Pt3PbSn5 (P4/nmm, #129) was studied in r²SCAN, where its ΔEf equals -0.41 eV/atom. LaRuGe (P4/nmm, #129) was studied in r²SCAN, where its specific surface energy of the easiest face in its most favourable termination equals 0.42 J/m^2 and its work function of the most stable termination of the lowest-energy surface equals 2.21 eV. Within r²SCAN, K4Ba4Bi4HfSn3O24 (I-42m, #121) is found to have a B0 of 139 GPa. Within the study of adsorption in HSE06 (starting from r2SCAN+rVV10's structures), ThRh2As(1 0 -1) surface (P21/c, #14) is found to have a HSE06 adsorption energy of C of 2.38 eV. La2YAlO6 (Cmc21, #36) was studied in r2SCAN+rVV10, where its B0 equals 135 GPa. LuBiO4 (C2/c, #15) was studied in HSE06+D3, where its cell volume per atom equals 12.4 Å³/atom. Within r2SCAN+rVV10, cobalt monotelluride (P4/nmm, #129) is found to have a largest atom-resolved magnetic moment of 1.57 Bohr magnetons, a magnetization of 0.00 T, a spin polarization ratio at the Fermi energy (absolute value) of 0.00 % and a FM stabilisation energy against the most favourable competing order of -23 meV per magnetic atom. Ni5Al6 (Cmcm, #63) was studied in r²SCAN, where its cell volume per atom equals 12.5 Å³/atom.